Ge2 Pt1 S2 Te1 in #156 by HSE06 → calculated electronic band gap 0.00 eV
Sr2Ag2HfSe5 in C2/m by HSE06 → calculated electronic band gap 1.05 eV